When LaCo14B2 (space group I4/mmm) is calculated with DFT (r2SCAN), the E_f is -0.1 eV per atom.